First-principles data

## hexagonal ZrSiC₂ (101̄0) surface (P6₃mc, #186), film 8.5 angstroms in thickness
PET-MAD-S 1.6 (machine-learned potential) results
specific surface energy: 1.26 J/m2

## trigonal MgI₂O₆ (P3, #143)
HSEsol results
calculated E_g (direct): 4.340 eV